First-principles data

1. HfNi4S4 (space group I-42m), +0.5% biaxial strain in the (110) plane: DFT (r2SCAN) ε_zz (z normal to the (110) plane) -0.609 %
2. FePd4Ni4 (space group I4/mmm), +1.5% biaxial strain parallel to (110): DFT (r2SCAN) ε_zz (z normal to the (110) plane) -1.922 %
3. PdPt4Ni3 (space group I4/mmm), +0.5% biaxial strain in the (110) plane: DFT-PBEsol ε_zz (z normal to the (110) plane) -0.437 %
4. Ti8Fe6IrPt (space group I4/mmm), -3% biaxial strain parallel to (110): DFT (r2SCAN) ε_zz (z normal to the (110) plane) 3.370 %
5. InSe (space group I4/mmm), -3% biaxial strain parallel to (110): DFT (r2SCAN) ε_zz (z normal to the (110) plane) 1.601 %
6. PbGeTe6 (space group P4/mmm), +1.6% biaxial strain in the (110) plane: DFT (r2SCAN) ε_zz (z normal to the (110) plane) -2.013 %
7. CrCo2Ge (space group P4/mmm), +1.6% biaxial strain in the (110) plane: DFT-PBEsol ε_zz (z normal to the (110) plane) -1.874 %
8. K3NiO2 (space group P42/mnm), -3% biaxial strain parallel to (110): DFT-PBEsol ε_zz (z normal to the (110) plane) 1.545 %
9. Rb2MoOCl5 (space group I4mm), +1% biaxial strain parallel to (110): DFT (r2SCAN) ε_zz (z normal to the (110) plane) -0.951 %
10. BaLa2O2 (space group I4/mmm), +2% biaxial strain in the (110) plane: DFT (r2SCAN) ε_zz (z normal to the (110) plane) -0.655 %
11. InBi (space group P4/nmm), +1.6% biaxial strain parallel to (110): DFT (r2SCAN) ε_zz (z normal to the (110) plane) -1.358 %
12. stannite Cu2CdSiTe4, +2.4% biaxial strain parallel to (110): hybrid DFT (HSE06) ε_zz (z normal to the (110) plane) -1.740 %
13. TiTe3 (space group P4/mmm), -2% biaxial strain parallel to (110): DFT-PBEsol ε_zz (z normal to the (110) plane) 1.026 %
14. BaPt2P (space group I41/amd), +3% biaxial strain in the (110) plane: DFT (r2SCAN) ε_zz (z normal to the (110) plane) -4.167 %
15. delta′-Ti2N (space group I41/amd), +2.25% biaxial strain parallel to (110): DFT (r2SCAN) ε_zz (z normal to the (110) plane) -1.767 %